compound & symmetry & case & functional & remark & net moment [μB per atom] \\
\hline
RhNiAg2 & P4/mmm & - & WC & - & 0.25 \\
CoNi3Al4 & Im-3m & - & PBEsol & - & 0.07 \\
Zr3V & Fm-3m & - & WC & - & 0.45 \\
TiVCN & P3m1 & - & HSE03 & - & 0.40 \\
AgTi & I41/amd & - & r2SCAN & - & 0.81 \\
TaVCN & P3m1 & lattice fixed to that of TaNbCN & LDA & - & 0.00 \\
VCl2 & Fm-3m & - & PBEsol & - & 1.00 \\
ScNi2Sn & Fm-3m & lattice fixed to that of ScPd2Sn & r2SCAN & - & 0.00 \\
CrPb2 & P6222 & - & r2SCAN & - & 1.42 \\
TiCl2 & Fm-3m & - & PBE & - & 0.67 \\
cubic CoSe2 & Pa-3 & lattice fixed to that of RuSe2 & PBEsol & - & 0.29 \\
CsCl-type CoGa & - & lattice fixed to that of CoAl & AM05 & - & 0.00 \\
NiTe & P63/mmc & lattice fixed to that of PdTe & WC+SOC & - & 0.00 \\
NiAgRh2 & I4/mmm & on the lattice of NiAgCu2 & PBE & - & 0.07 \\
MgNiBi & F-43m & lattice fixed to that of MgNiSb & r2SCAN & - & 0.00 \\
CuZnO2 & I-42d & - & AM05 & doubtful: the smearing may have much effect on the result & 0.04 \\
HfNi2Ga & Fm-3m & on the lattice of TaNi2Ga & LDA & - & 0.00 \\
NiCu2In & F-43m & lattice fixed to that of NiCu2Al & PBEsol & - & 0.00 \\
Ti3Ni2 & P-3m1 & lattice fixed to that of Al3Ni2 & PBEsol & - & 0.24 \\
TaCoNiAl & P4mm & lattice fixed to that of TaRuNiAl & LDA & - & 0.00 \\
VWSi & F-43m & - & r2SCAN & - & 0.38 \\
HfNiGe & F-43m & lattice fixed to that of HfNiSn & PBE & - & 0.00 \\
NiCu & P4/mmm & lattice fixed to that of AuCu & PBE & - & 0.20 \\
HfVN2 & R3m & - & HSE06 & - & 0.41 \\
VSb2 & I4/mcm & on the lattice of TiSb2 & PBEsol & - & 0.06 \\
VH2 & Fm-3m & lattice fixed to that of NbH2 & LDA & - & 0.00 \\
NiAl & P4/mmm & lattice fixed to that of NiCu & AM05 & - & 0.00 \\
Ni3O & P6322 & - & LDA & - & 0.09 \\
NiCu3 & Pm-3m & lattice fixed to that of PtCu3 & PBE & - & 0.00 \\
TiTaCu2 & P4/mmm & - & PBE & - & 0.05 \\
HfV3N4 & P4/mmm & on the lattice of HfTi3N4 & PBEsol & - & 0.11 \\
CsVBr3 & P63/mmc & - & LDA & - & 0.48 \\